compound & symmetry & system & theory & longitudinal modulus, as AMSET was given it [GPa] \\
\hline
monoclinic Cu2SiTe3 & No. 9 & - & strained cells' stresses (r2SCAN+rVV10) & 100 \\
tetragonal LiTe2Tl & No. 122 & temperature: 600, bands: hse06, carriers: holes, doping: 19 & strained cells' stresses (r2SCAN) & 36 \\
rhombohedral InO3Sc & No. 148 & - & strained cells' stresses (r2SCAN) & 286 \\
rhombohedral CdI2Sb2 & No. 166 & temperature: 900, bands: hse06, carriers: electrons, doping: 19 & strained cells' stresses (r2SCAN+D4) & 31 \\
half-Heusler RuTeZr & - & temperature: 900, carriers: holes, doping: 19 & r2SCAN & 240 \\
tetragonal Ag2CdSiTe4 & No. 82 & temperature: 600, bands: hse06, carriers: holes, doping: 19 & strained cells' stresses (r2SCAN) & 63 \\
hexagonal MoTe8W3 & No. 194 & temperature: 900, bands: hse06, carriers: electrons, doping: 19 & strained cells' stresses (r2SCAN+rVV10) & 82 \\
orthorhombic CdGaSSb & No. 31 & temperature: 900, bands: hse06, carriers: electrons, doping: 19 & strained cells' stresses (r2SCAN) & 90 \\